At the DFT (PBE) level, In2BSb3 in Imm2, #44 (-2.4% [001] uniaxial strain) shows an electronic density of states near the Fermi level (within about 0.2 eV) of 0.071 states/eV per atom.

According to DFT (r2SCAN), AuCu2Sn in Pmmn, #59 (strained +1.12% in shear between [001] and [010]) has an electronic density of states near the Fermi level (within about 0.2 eV) of 0.249 states/eV per atom, a strain-induced change in total energy of 0.098 meV/atom and a shear component of the stress tensor of 0.203 GPa.

At the DFT (PBE) level, Sr2CuO3 in Immm (+1.5% uniaxial strain along [010]) shows an electronic density of states near the Fermi level (within about 0.2 eV) of 0.121 states/eV per atom and a strain-induced change in total energy of 1.363 meV/atom.

According to DFT (PBE), CdZrBi2 in R-3m has an electronic density of states near the Fermi level (within about 0.2 eV) of 0.470 states/eV per atom and a ⟨v_F⟩ of 6.322 10⁵ m/s.

At the LDA (VWN) level, Mo2GaC MAX phase ((0001) biaxial strain, ε = +2.4%) shows an electronic density of states near the Fermi level (within about 0.2 eV) of 0.578 states/eV per atom.

At the DFT (PBE) level, Bi2FeAlO6 in P4/mmm, #123 shows an electronic density of states near the Fermi level (within about 0.2 eV) of 0.375 states/eV per atom, a near-E_F spin polarization of -77.07 % and a maximum spin magnetic moment on a single atom of 1.153 μB.

According to DFT (PBEsol), Na3In3P2 in Pmmm has an electronic density of states near the Fermi level (within about 0.2 eV) of 0.483 states/eV per atom.

According to DFT (r2SCAN), B2 ScRu (+3% [110] uniaxial strain) has an electronic density of states near the Fermi level (within about 0.2 eV) of 0.807 states/eV per atom, a ⟨v_F⟩ of 5.694 10⁵ m/s, a strain-induced change in total energy of 6.219 meV/atom and a uniaxial stress (tension positive) of 4.050 GPa.

At the DFT (PBEsol) level, ordered Ta0.5Nb0.5W in C2/m, #12 shows an electronic density of states near the Fermi level (within about 0.2 eV) of 0.678 states/eV per atom, a ⟨v_F⟩ of 6.600 10⁵ m/s, an orientationally averaged unscreened plasma frequency of 7.940 eV and a direction-averaged ρλ of 6.588 10⁻¹⁶ Ω m².

According to DFT (LDA), Rb2WCl6 in Fm-3m, #225 has an electronic density of states near the Fermi level (within about 0.2 eV) of 1.289 states/eV per atom.

At the LAK level, PtNiSi2 in Pmn21, #31 (+1% [010] uniaxial strain) shows an electronic density of states near the Fermi level (within about 0.2 eV) of 0.246 states/eV per atom.

At the DFT (PBE) level, Sr2Pd4As2SbP in P4mm, #99 ((100) biaxial strain, ε = +2.4%) shows an electronic density of states near the Fermi level (within about 0.2 eV) of 0.464 states/eV per atom, a strain-induced change in total energy of 10.35 meV/atom and a mean in-plane stress (negative in compression) of 3.264 GPa.

At the GFN1-xTB (tight binding) level, a nanosheet of WMo2ReS8 (under an in-plane biaxial strain of -1.2%) shows an electronic density of states near the Fermi level (within about 0.2 eV) of 0.322 states/eV per atom, a strain-induced change in total energy of 3.186 meV/atom and an average in-plane stress (tensile positive) of -1.317 N/m.

At the DFT (PBEsol) level, CrFeCo4Ge2 in R-3m (-1% biaxial strain in the (0001) plane) (remark: doubtful: the average over energy may be far from the value at the Fermi level itself, and can even change the other way) shows an electronic density of states near the Fermi level (within about 0.2 eV) of 0.566 states/eV per atom and a near-E_F spin polarization of 19.89 %.

According to DFT (PBE), NiAs-type titanium monotelluride in P63/mmc, #194 has an electronic density of states near the Fermi level (within about 0.2 eV) of 0.717 states/eV per atom.

At the PW91 level, TiV2RuO6 in R3, #146 ((0001) biaxial strain, ε = +1%) shows an electronic density of states near the Fermi level (within about 0.2 eV) of 0.433 states/eV per atom, a near-E_F spin polarization of 96.93 % and a maximum spin magnetic moment on a single atom of 1.728 μB.